compound & symmetry & system & theory & result \\
\hline
VF$_3$(001) & Pnma & 7.8 Å film & DFT (r2SCAN) & magnetization M 0.50 Bohr magnetons per atom \\
AuRh$_2$Y$_5$ & Fmmm & Pd$_{Au}$ center, 1 in 4 & DFT (r2SCAN) & substitution energy E$_{sub}$ 0.28 eV \\